Calculated properties

MgO(100) (clean surface), surface Mg atom (bonded to 5 O, and to O of the adsorbate; 0.1 Å above the adsorbate-free surface's top heavy atom; one of 2 alike) beside reacted acetylacetone (enol) (split into C5H7O2 (on Mg) and H (on O)), adsorbed at a surface density of 0.71 × 10¹⁴ per cm² by r2SCAN on r2SCAN+rVV10 geometries (remark: other products may be lower) => ground-state Bader charge of Mg 1.69 e, Bader charge of Mg with the core hole (hole charge included) 2.30 e